[PBEsol] MgCd2S2Te (space group #156): formation energy = -0.7 eV per atom
[r2SCAN+D3(BJ)] PtTa2Se6 (space group #12): formation energy = -0.8 eV per atom
[r²SCAN] Pt3In2Sb (space group #63): formation energy = -0.6 eV per atom
[r²SCAN] Hf8InGaAl2N4 (space group #44): formation energy = -1.2 eV per atom
[HSE06] MgCd3STe3 (space group #160): formation energy = -0.7 eV per atom
[r²SCAN] Al8P5As3 (space group #6): formation energy = -0.7 eV per atom
[r2SCAN+rVV10] Sc3GaO (space group #63): formation energy = -1.7 eV per atom
[BEEF-vdW] PdAu3Al (space group C2/m) (remark: doubtful: it includes the strain energy of another functional's geometry): formation energy = -0.3 eV per atom
[PET-OMat-S (machine-learned potential)] Li6P2Te3Se5 (space group #1): formation energy = -0.7 eV per atom
[PET-OMat-S (machine-learned potential)] Y8CoAgAu (space group Cm): formation energy = -0.3 eV per atom
[PBEsol] Zr5Ti3Co2Ag6 (space group #107): formation energy = -0.1 eV per atom
[optB88-vdW] MgTi4Rh5 (space group #123) (remark: doubtful: it includes the strain energy of another functional's geometry): formation energy = -0.8 eV per atom
[r²SCAN] In4PAs3 (space group #166): formation energy = -0.1 eV per atom
[optB86b-vdW] TiV2C2 (space group #71) (remark: doubtful: it includes the strain energy of another functional's geometry): formation energy = -0.7 eV per atom
[HSE06] YPt2Cu2 (space group #139) (remark: doubtful: it includes the strain energy of another functional's geometry): formation energy = -0.7 eV per atom
[SevenNet-0 (machine-learned potential)] TiTaNbIr (space group #216): formation energy = -0.4 eV per atom
[LDA] HgZn2S3 (space group #4) (remark: doubtful: it includes the strain energy of another functional's geometry): formation energy = -0.7 eV per atom
[vdW-DF-cx] V2CAs2 (space group #166) (remark: doubtful: it includes the strain energy of another functional's geometry): formation energy = -0.4 eV per atom
[MACE-MPA-0 (machine-learned potential)] CuAl3 (space group R-3m): formation energy = -0.1 eV per atom
[PBEsol] Pt3Bi4Te2 (space group #157): formation energy = -0.3 eV per atom
[PBEsol] Pt2Co3Ru3Al8 (space group #139): formation energy = -0.7 eV per atom
[HSE06] Cs3TlCd2Ti2O8 (space group P-4): formation energy = -2.0 eV per atom
[rev-vdW-DF2] At2Br (space group C2), sheet, 1 layer (remark: doubtful: it includes the strain energy of another functional's geometry): formation energy = -0.3 eV per atom
[PBEsol] IrCo2Al4 (space group Cmmm): formation energy = -0.6 eV per atom
[OFR2] Ba4GaGe7 (space group P-6m2) (remark: doubtful: it includes the strain energy of another functional's geometry): formation energy = -0.5 eV per atom
[PET-MAD-S 1.6 (machine-learned potential)] AgTeCl3F3 (space group #42): formation energy = -1.2 eV per atom
[PET-OMAD-S (machine-learned potential)] Ag2HgGeTe2S2 (space group #5): formation energy = -0.1 eV per atom
[HSE06+D3(BJ)] MoReS4 (space group C2/m) (remark: doubtful: it includes the strain energy of another functional's geometry): formation energy = -0.8 eV per atom
[PBEsol] TiPdNiGa (space group F-43m): formation energy = -0.6 eV per atom
[PBEsol] AcOBr (space group P4/nmm): formation energy = -3.1 eV per atom
[r²SCAN] HfGeO4 (space group Cmmm): formation energy = -2.8 eV per atom
[TM] TiNbRh6In4 (space group I4/mmm): formation energy = -0.5 eV per atom